{"compound": "Cu(111) (clean) vs. a-HfO2 (6.7 OH nm⁻²)", "system": "initial uptake of (cyclopentadienyl)tris(dimethylamido)hafnium after the inhibitor pyridine (100 Pa; a full layer wherever it stays), precursor pressure of 10 Pa", "method": "transition-state theory on r²SCAN+rVV10 (no better than guessing on published processes)", "remark": "this method missed its lab check on sticking probabilities; first steps on ideal surfaces, not a film's selectivity; one patch of a glass that a learned potential made; this approach missed its lab check on selectivity; uptake on Cu(111) is rough", "log10 of the uptake selectivity for Cu(111) over HfO2 (ratio of rates) at 150 °C": -29.9, "log10 of the uptake selectivity for Cu(111) over HfO2 (ratio of rates) at 250 °C": -25.4, "log10 of the uptake selectivity for Cu(111) over HfO2 (ratio of rates) at 350 °C": -0.8}